F/Ru(0001) (single adatom)
functional: r2SCAN+rVV10
remark: the program warned about an electronic state
distance to the nearest Ru atom (at its lowest site): 2.24 Å
height above the clean surface's outermost atom (at its lowest site): 1.63 Å
Bader charge (at its lowest site): -0.67 e
magnitude of its Hirshfeld spin moment (at its lowest site): 0.00 μB